InAs (F-43m) with Se replacing 3.12% of the As atoms (5.6×10²⁰ cm⁻³), periodic impurity array (q = 0), undoped r2SCAN+rVV10 latt. params., w/o SOC by HSE06 on r2SCAN geometries (remark: not checked against measurements) -> carrier group velocity at the Fermi surface divided by that of the pristine host band, corrected for the array's zone folding 0.99, retained spectral weight (unfolded band, Fermi surface) 96 %, site-projected band weight on Se (Fermi surface) 1.8 %, band weight on replaced host atom (undoped, at FS) 1.2 %
on Mo(110), the step Mo(cyclo-C(CH2)CHCHCHCHCH)(a) → Mo(a) + cyclo-C(CH2)CHCHCHCHCH(a) by optB88-vdW//rev-vdW-DF2 (remark: the same calculation in rev-vdW-DF2 missed its lab check) -> activation barrier relative to the adsorbed reactant 0.61 eV
hydroxylated monoclinic ZrO2(-111), with 4.5 bridging OH per nm², C atom (in C6H18N3Zr; bonded to 3 H and N; one of 6 alike) of the adsorbed product of the step O-H* + Zr(NMe2)4 → O-Zr(NMe2)3* + HNMe2, coverage 0.75 per nm² by r2SCAN on r2SCAN+rVV10 geometries (remark: the product may have lower forms) -> ground-state q_Bader(C) 0.34 e, Bader atomic charge q(C) in the core-hole final state, hole charge counted -0.77 e, core-hole-induced increase in the adsorbate's Bader electron count (overestimates CT) 0.16, range (max − min) of C 1s shifts over like atoms in the initial-state approximation 0.33 eV
the reaction Ir(acac)* → Ir* + acac* on Al/Ir-terminated IrAl(110), acac: acetylacetonate by rev-vdW-DF2 (remark: the saddle is mainly another motion than the bond's breaking) -> Ir-O bond length in the transition state (breaking bond) 4.06 Å, magnitude of the imaginary vibrational wavenumber at the saddle point, slab kept rigid 66 cm⁻¹, net Bader charge on the adsorbate in the activated complex -2.12 e, ΔE_ZPE‡ for the forward reaction -0.02 eV
bare TiN(100), reaction [C2H5O]* + Ru(EtCp)(dmpd) → dmpd* + [C2H5O]Ru(EtCp) (Ru(EtCp)(dmpd) = (2,4-dimethylpentadienyl)(ethylcyclopentadienyl)ruthenium) at a full inhibitor layer of ethanol (bound by EtOH → C2H5O* + ½ H2; 6.7 per nm²), 1.78 nm² cell by optB88-vdW//r2SCAN+rVV10 (remark: not checked against measurements; from a constrained structure, not a true saddle; its electronic state is in doubt) -> energy of the transition state with respect to the separated reactants 5.77 eV, activation barrier from the adsorbed state 6.50 eV
elementary step CH3C(CH3)(O)N* + * → CH3C(CH3)O* + N* on Cu(111) by harmonic transition-state theory on rev-vdW-DF2 (remark: this method missed its lab check on barriers) -> log10 kf(200 °C) in s⁻¹ 6.3, log10 kf(300 °C) in s⁻¹ 7.6, log10 kf(400 °C) in s⁻¹ 8.6, common logarithm of the rate constant of the back reaction in s⁻¹ per site, at 300 °C and unit coverages 11.5
clean (0001) surface of ruthenium, dicarbonyl(cyclopentadienyl)(ethyl)ruthenium adsorbed on a full inhibitor layer of bis(dimethylamino)dimethylsilane (bound by SiMe2(NMe2)2 → SiC6H17N2* + ½ H2; 1.9 per nm²), 10 Pa gas pressure, 1.57 nm² cell by transition-state theory on r2SCAN+rVV10 (remark: not checked against measurements; with estimated vibrations) -> log10 of the equilibrium fractional coverage of the molecular (non-dissociated) precursor state at 250 °C, ignoring its reactions -8.5
a-In–Ga–Zn–O with cation ratio In:Ga:Zn = 2:3:1, In atom (neighbours O at 2.11, 2.11, 2.12, 2.19 and 2.25 Å; nearest metal In at 3.14 Å; 2.17 Å from the defect) at an O vacancy (charge +1; the missing O was bonded to 3 In; nearest metals In at 1.7 Å, In at 2.2 Å, In at 2.3 Å, Ga at 3.1 Å and Zn at 3.4 Å) by r²SCAN (remark: not checked against measurements; a learned potential made the glass; this method's Ga and In couplings were 30 to 70% too small in two measured radicals; the isotropic part lacks core polarization; this form is never the stable one in HSE06) -> ¹¹⁵In Fermi contact hyperfine coupling 357 MHz, smallest-magnitude eigenvalue of the In-115 hyperfine matrix 340 MHz, principal hyperfine parameter Aii of ¹¹⁵In (second largest in magnitude) 343 MHz, ¹¹⁵In hyperfine coupling tensor principal component (largest in magnitude) 387 MHz
AlSb [F-43m], Mg on Al's site, charge -1 by PBEsol (partly with r2SCAN force constants) + T-matrix (remark: not checked against measurements; the defect's scattering is probably a little low; a weak resonance can come from the cell's size) -> resonant frequency of phonon–defect scattering 1.4 THz
gas-phase dissociative electron attachment e⁻ + S(OH)(OiPr) → S(OiPr) + OH⁻ by PBE0-D3(BJ)//ωB97X-D3(BJ) (remark: not checked against measurements) -> thermodynamic energy threshold E_thr at 0 K 1.43 eV
Si(NHSiH3)2(NH2)-NHSiH3 + H2O reaction in aqueous solution (Si–N cleavage, silicon nitride cluster model), +3 explicit H2O, pure H2O, associative by ωB97M-V/SMD//B3LYP-D4 (remark: this method missed its lab check) -> electronic energy ΔE of the prereaction complex referenced to the free reactants -35.1 kJ mol⁻¹, electronic energy of the Si–O bond-forming first transition state with respect to the separated reactants 28.2 kJ mol⁻¹, electronic energy of INT1 (adduct) relative to the isolated reactants -63.4 kJ mol⁻¹, electronic energy of the second transition state (2 hydrogen transfers) with respect to the isolated reactants 6.1 kJ mol⁻¹, ΔE_elec of INT2 (adduct) vs. separated reactants -31.0 kJ mol⁻¹, third-step (Si–N bond scission) transition-state electronic energy relative to the reactants at infinite separation -26.6 kJ mol⁻¹
added Cu atom in a-Ta4N, starting positions at the largest voids, after relaxation, mean over sites by r²SCAN (remark: a learned potential made the glass) -> QTAIM charge of Cu at the saddle point of the hop with the smallest migration barrier -0.94 e, atomic volume of Cu from Bader analysis, saddle point of the easiest hop 15.8 Å3, atomic magnetic moment of Cu at the saddle of the minimum-barrier hop 0.0 Bohr magnetons, d_min(Cu–X), X = any atom, at the lowest-energy-barrier saddle point 2.42 Å